Compound	Space group	Method	Magnitude of m$_s$(Cr) with SOC [μ_B]	Total spin mag. moment incl. SO coupling [μB per formula unit]
Ba$_3$CrU$_2$O$_9$	Cm	r2SCAN+U	2.44	0.17